| crystal | method | remark | result |
|---|---|---|---|
| amorphous Si0.36C0.2N0.28H0.16 (ρ = 2.019 g/cm³) | r2SCAN+rVV10 | a learned potential made the glass | Cahill-Watson-Pohl minimum thermal conductivity at T = 300 K 1.3 W/(m·K); high-T Cahill-Watson-Pohl minimum thermal conductivity 1.7 W/(m·K); vL 7.98 km s⁻¹; transverse sound velocity 4.90 km s⁻¹ |
| amorphous Mo51Si49 | r²SCAN | a learned potential made the glass; not converged | Seebeck coefficient (300 K) 3.1 uV/K |
| amorphous Ta2O5-HfO2-ZrO2 (23.4 mol% HfO2 and 20.3 mol% ZrO2, balance Ta2O5) | r2SCAN with HSE06's shift | a learned potential made the glass | calculated Tauc-plot optical bandgap 4.792 eV; refractive index at a wavelength of 633 nm 2.093 |
| amorphous Si79Y8Sr7Al6 oxide | r²SCAN | a learned potential made the glass | formation energy -3.007 eV per atom |